| Crystal | System | Method | Remark | Result |
|---|---|---|---|---|
| CCl4 adsorbed on α-cristobalite SiO2(101) with 4.9 single silanols per nm² | coverage 0.61 per nm², intact | RPBE-D3//r2SCAN+rVV10 | the same calculation in r2SCAN+rVV10 missed its lab check | adsorption energy E_ads (negative = exothermic) -0.33 eV |
| melt-quenched amorphous InGaZnO4 (quench rate 270 K/ps) | O atom (neighbours Ga at 1.87 Å (which has 3 O), In at 2.09 Å (5 O), In at 2.13 Å (6 O); 2.33 Å from the defect) at an O vacancy (charge +1; the missing O was bonded to 2 In and 1 Ga; nearest metals Ga at 1.3 Å, In at 2.3 Å, In at 3.0 Å, Zn at 3.1 Å and Zn at 3.6 Å) | LAK on r2SCAN geometries | a learned potential made the glass; it may ionize in a larger cell; this form is never the stable one in HSE06 | Ns↑ − Ns↓ in the atom's PAW sphere 0.007 electrons; spin-up minus spin-down p occupancy of the atom's PAW sphere 0.040 electrons |